First-principles data

| Crystal | Symmetry | Case | Functional | Result |
|---|---|---|---|---|
| Cs3Sn2I4Br3 | Imm2 | 119Sn Mössbauer spectrum | r2SCAN+rVV10 | Sn Mössbauer isomer shift with respect to CaSnO$_3$ or SnO$_2$ 3.94 mm/s; Sn quadrupole splitting 0.22 mm/s; electric field gradient (EFG) V$_{zz}$ at tin nuclei -2.28 ×10²¹ V/m²; asymmetry parameter of the electric field gradient at Sn 0.97 |
| palladium tin telluride Pd$_8$Sn$_2$Te | I4/mmm | Sn-119 Moessbauer spectrometry | r2SCAN | Sn Mössbauer isomer shift with respect to CaSnO$_3$ or SnO$_2$ 1.51 mm/s; Sn quadrupole splitting 0.26 mm/s; electric field gradient (EFG) V$_{zz}$ at tin nuclei -3.19 ×10²¹ V/m²; asymmetry parameter of the electric field gradient at Sn 0.00 |
| ordered RuSn$_{0.5}$Ge$_{0.5}$ | P4/mmm | Sn-119 Moessbauer spectrometry | r2SCAN | Sn Mössbauer isomer shift with respect to CaSnO$_3$ or SnO$_2$ 1.45 mm/s; Sn quadrupole splitting 0.14 mm/s; electric field gradient (EFG) V$_{zz}$ at tin nuclei -1.69 ×10²¹ V/m²; asymmetry parameter of the electric field gradient at Sn 0.00 |
| tin tantalum selenide Sn$_2$TaSe$_6$ | C2/m | Sn-119 Moessbauer spectrometry | r2SCAN+rVV10 | Sn Mössbauer isomer shift with respect to CaSnO$_3$ or SnO$_2$ 1.79 mm/s; Sn quadrupole splitting -0.31 mm/s; electric field gradient (EFG) V$_{zz}$ at tin nuclei 3.72 ×10²¹ V/m²; asymmetry parameter of the electric field gradient at Sn 0.14 |
| tin monoselenide | R3m | Sn-119 Moessbauer spectrometry | r2SCAN+rVV10 | Sn Mössbauer isomer shift with respect to CaSnO$_3$ or SnO$_2$ 3.65 mm/s; Sn quadrupole splitting 0.06 mm/s; electric field gradient (EFG) V$_{zz}$ at tin nuclei -0.72 ×10²¹ V/m²; asymmetry parameter of the electric field gradient at Sn 0.00 |
| RuSnSr3O7 | I4mm, #107 | Mössbauer signal from 119Sn nuclei | r2SCAN | Sn Mössbauer isomer shift with respect to CaSnO$_3$ or SnO$_2$ -0.03 mm/s; Sn quadrupole splitting -0.20 mm/s; electric field gradient (EFG) V$_{zz}$ at tin nuclei 2.45 ×10²¹ V/m²; asymmetry parameter of the electric field gradient at Sn 0.00 |
| Fe-Ga-Sn compound Fe$_3$GaSn$_2$ | P6/mmm | Sn-119 Moessbauer spectrometry | r2SCAN | Sn Mössbauer isomer shift with respect to CaSnO$_3$ or SnO$_2$ 1.69 mm/s; Sn quadrupole splitting 1.78 mm/s; electric field gradient (EFG) V$_{zz}$ at tin nuclei -21.5 ×10²¹ V/m²; asymmetry parameter of the electric field gradient at Sn 0.00 |
| La-Ga-Sn compound La$_8$Ga$_2$Sn | C2/m | Sn-119 Moessbauer spectrometry | r2SCAN | Sn Mössbauer isomer shift with respect to CaSnO$_3$ or SnO$_2$ 1.84 mm/s; Sn quadrupole splitting 0.35 mm/s; electric field gradient (EFG) V$_{zz}$ at tin nuclei -3.80 ×10²¹ V/m²; asymmetry parameter of the electric field gradient at Sn 0.82 |
| Au-Zn-Sn compound Au$_5$ZnSn | P4/mmm | Sn-119 Moessbauer spectrometry | r2SCAN | Sn Mössbauer isomer shift with respect to CaSnO$_3$ or SnO$_2$ 2.27 mm/s; Sn quadrupole splitting -0.03 mm/s |
| Li-Ag-Sn compound Li$_2$AgSn | Fm$\bar{3}$m | Sn-119 Moessbauer spectrometry | r2SCAN | Sn Mössbauer isomer shift with respect to CaSnO$_3$ or SnO$_2$ 2.13 mm/s; Sn quadrupole splitting 0.00 mm/s |
| olivine-type Mn$_2$SnSe$_4$ | - | Sn-119 Moessbauer spectrometry | r2SCAN+rVV10 | Sn Mössbauer isomer shift with respect to CaSnO$_3$ or SnO$_2$ 1.63 mm/s; Sn quadrupole splitting 0.21 mm/s; electric field gradient (EFG) V$_{zz}$ at tin nuclei -2.33 ×10²¹ V/m²; asymmetry parameter of the electric field gradient at Sn 0.70 |
| Mg-Ni-Sn compound Mg$_3$Ni$_4$Sn$_2$ | P$\bar{3}$m1 | Sn-119 Moessbauer spectrometry | r2SCAN | Sn Mössbauer isomer shift with respect to CaSnO$_3$ or SnO$_2$ 1.44 mm/s; Sn quadrupole splitting -0.34 mm/s; electric field gradient (EFG) V$_{zz}$ at tin nuclei 4.07 ×10²¹ V/m²; asymmetry parameter of the electric field gradient at Sn 0.00 |
| scandium tin sulfide Sc$_2$SnS | R$\bar{3}$m | Sn-119 Moessbauer spectrometry | r2SCAN | Sn Mössbauer isomer shift with respect to CaSnO$_3$ or SnO$_2$ 2.08 mm/s; Sn quadrupole splitting 2.43 mm/s; electric field gradient (EFG) V$_{zz}$ at tin nuclei -29.4 ×10²¹ V/m²; asymmetry parameter of the electric field gradient at Sn 0.00 |
| calcium tin germanide Ca$_2$SnGe$_2$ | P4/mbm | Sn-119 Moessbauer spectrometry | r2SCAN | Sn Mössbauer isomer shift with respect to CaSnO$_3$ or SnO$_2$ 2.36 mm/s; Sn quadrupole splitting 1.49 mm/s; electric field gradient (EFG) V$_{zz}$ at tin nuclei -17.9 ×10²¹ V/m²; asymmetry parameter of the electric field gradient at Sn 0.00 |
| zirconium tin sulfide ZrSnS$_2$ | P6$_3$/mmc | Sn-119 Moessbauer spectrometry | r2SCAN | Sn Mössbauer isomer shift with respect to CaSnO$_3$ or SnO$_2$ 3.17 mm/s; Sn quadrupole splitting -1.04 mm/s; electric field gradient (EFG) V$_{zz}$ at tin nuclei 12.6 ×10²¹ V/m²; asymmetry parameter of the electric field gradient at Sn 0.00 |
| Sr-In-Sn compound Sr$_5$In$_5$Sn | P$\bar{6}$m2 | Sn-119 Moessbauer spectrometry | r2SCAN | Sn Mössbauer isomer shift with respect to CaSnO$_3$ or SnO$_2$ 2.00 mm/s |
| tin phosphide SnP$_7$ | P2$_1$/c | Sn-119 Moessbauer spectrometry | r2SCAN | Sn Mössbauer isomer shift with respect to CaSnO$_3$ or SnO$_2$ 3.32 mm/s; Sn quadrupole splitting 1.26 mm/s; electric field gradient (EFG) V$_{zz}$ at tin nuclei -15.2 ×10²¹ V/m²; asymmetry parameter of the electric field gradient at Sn 0.14 |
| Mg-Al-Sn compound Mg$_2$Al$_3$Sn | R$\bar{3}$m | Sn-119 Moessbauer spectrometry | r2SCAN | Sn Mössbauer isomer shift with respect to CaSnO$_3$ or SnO$_2$ 2.09 mm/s; Sn quadrupole splitting -0.02 mm/s |
| Ti6GaSn | Pm-3 | 119Sn Mössbauer spectrum | r2SCAN | Sn Mössbauer isomer shift with respect to CaSnO$_3$ or SnO$_2$ 1.50 mm/s; Sn quadrupole splitting 0.00 mm/s |
| Ti-Al-Sn compound Ti$_5$Al$_2$Sn | I4/mcm | Sn-119 Moessbauer spectrometry | r2SCAN | Sn Mössbauer isomer shift with respect to CaSnO$_3$ or SnO$_2$ 1.65 mm/s; Sn quadrupole splitting -0.18 mm/s; electric field gradient (EFG) V$_{zz}$ at tin nuclei 2.09 ×10²¹ V/m²; asymmetry parameter of the electric field gradient at Sn 0.41 |
| strontium tin vanadium oxide Sr$_2$SnVO$_6$ | P2$_1$/c | Sn-119 Moessbauer spectrometry | r2SCAN | Sn Mössbauer isomer shift with respect to CaSnO$_3$ or SnO$_2$ 0.05 mm/s; Sn quadrupole splitting -0.68 mm/s; electric field gradient (EFG) V$_{zz}$ at tin nuclei 8.11 ×10²¹ V/m²; asymmetry parameter of the electric field gradient at Sn 0.23 |
| Ti6PdSn2 | P-62m | 119Sn Mössbauer spectrum | r2SCAN | Sn Mössbauer isomer shift with respect to CaSnO$_3$ or SnO$_2$ 1.72 mm/s; Sn quadrupole splitting -1.42 mm/s; electric field gradient (EFG) V$_{zz}$ at tin nuclei 17.1 ×10²¹ V/m²; asymmetry parameter of the electric field gradient at Sn 0.04 |
| Zr-Co-Sn compound Zr$_5$CoSn$_3$ | P6$_3$/mcm | Sn-119 Moessbauer spectrometry | r2SCAN | Sn Mössbauer isomer shift with respect to CaSnO$_3$ or SnO$_2$ 1.71 mm/s; Sn quadrupole splitting 1.03 mm/s; electric field gradient (EFG) V$_{zz}$ at tin nuclei -11.4 ×10²¹ V/m²; asymmetry parameter of the electric field gradient at Sn 0.77 |
| francium tin chloride Fr$_2$SnCl$_4$ | I4/mmm | Sn-119 Moessbauer spectrometry | r2SCAN+rVV10 | Sn Mössbauer isomer shift with respect to CaSnO$_3$ or SnO$_2$ 4.25 mm/s; Sn quadrupole splitting -0.01 mm/s; electric field gradient (EFG) V$_{zz}$ at tin nuclei 0.124 ×10²¹ V/m²; asymmetry parameter of the electric field gradient at Sn 0.00 |
| Y8SnGe5 | I-4 | 119Sn Mössbauer spectrum | r2SCAN | Sn Mössbauer isomer shift with respect to CaSnO$_3$ or SnO$_2$ 1.85 mm/s; Sn quadrupole splitting -0.63 mm/s; electric field gradient (EFG) V$_{zz}$ at tin nuclei 7.57 ×10²¹ V/m²; asymmetry parameter of the electric field gradient at Sn 0.00 |
| Ac-Rh-Sn compound AcRh$_2$Sn | R$\bar{3}$m | Sn-119 Moessbauer spectrometry | r2SCAN | Sn Mössbauer isomer shift with respect to CaSnO$_3$ or SnO$_2$ 1.59 mm/s; Sn quadrupole splitting -1.30 mm/s; electric field gradient (EFG) V$_{zz}$ at tin nuclei 15.7 ×10²¹ V/m²; asymmetry parameter of the electric field gradient at Sn 0.00 |
| Ir-Sn-Bi compound Ir$_4$SnBi$_{12}$ | Im$\bar{3}$ | Sn-119 Moessbauer spectrometry | r2SCAN+rVV10 | Sn Mössbauer isomer shift with respect to CaSnO$_3$ or SnO$_2$ 3.19 mm/s; Sn quadrupole splitting 0.00 mm/s |
| Ca-Rh-Ga-Sn compound CaRh$_3$GaSn | P$\bar{6}$m2 | Sn-119 Moessbauer spectrometry | r2SCAN | Sn Mössbauer isomer shift with respect to CaSnO$_3$ or SnO$_2$ 1.67 mm/s; Sn quadrupole splitting 1.22 mm/s; electric field gradient (EFG) V$_{zz}$ at tin nuclei -14.7 ×10²¹ V/m²; asymmetry parameter of the electric field gradient at Sn 0.00 |
| yttrium silver tin sulfide Y$_3$Ag$_3$SnS$_8$ | R$\bar{3}$m | Sn-119 Moessbauer spectrometry | r2SCAN | Sn Mössbauer isomer shift with respect to CaSnO$_3$ or SnO$_2$ 1.14 mm/s; Sn quadrupole splitting 0.13 mm/s; electric field gradient (EFG) V$_{zz}$ at tin nuclei -1.55 ×10²¹ V/m²; asymmetry parameter of the electric field gradient at Sn 0.00 |
| SnFeLi2O4 | C2/c, #15 | Mössbauer signal from 119Sn nuclei | r2SCAN | Sn Mössbauer isomer shift with respect to CaSnO$_3$ or SnO$_2$ 0.35 mm/s; Sn quadrupole splitting 0.80 mm/s; electric field gradient (EFG) V$_{zz}$ at tin nuclei -9.15 ×10²¹ V/m²; asymmetry parameter of the electric field gradient at Sn 0.58 |
| Mg-In-Sn compound MgIn$_8$Sn$_2$ | C2/m | Sn-119 Moessbauer spectrometry | r2SCAN | Sn Mössbauer isomer shift with respect to CaSnO$_3$ or SnO$_2$ 2.50 mm/s; Sn quadrupole splitting -0.49 mm/s; electric field gradient (EFG) V$_{zz}$ at tin nuclei 5.82 ×10²¹ V/m²; asymmetry parameter of the electric field gradient at Sn 0.31 |
| La3NiSn | P63/mmc | 119Sn Mössbauer spectrum | r2SCAN | Sn Mössbauer isomer shift with respect to CaSnO$_3$ or SnO$_2$ 1.84 mm/s; Sn quadrupole splitting 0.43 mm/s; electric field gradient (EFG) V$_{zz}$ at tin nuclei -5.21 ×10²¹ V/m²; asymmetry parameter of the electric field gradient at Sn 0.00 |